## amorphous form of InGaZnO4, Zn atom (bonded to 6 O; 3.93 Å from the defect) at interstitial H (charge -1; as a hydroxyl; nearest metals Ga at 2.4 Å, Ga at 2.5 Å, Ga at 2.7 Å, In at 2.8 Å and Ga at 2.9 Å)
r2SCAN meta-GGA results
remark: not checked against measurements; a learned potential made the glass; it may ionize in a larger cell; metals trap two of the electrons, and in HSE06 such forms are almost never as stable as charge +1; without the cell's charged background, about 0.2 eV higher per unit of positive charge; with the core hole its sign may differ
initial-state Zn 1s core-level shift (CLS) from the mean Zn binding energy in the defect-free film: -0.11 eV
initial-state Zn 1s core-level binding energy shift relative to the same atom in the defect-free structure: 0.09 eV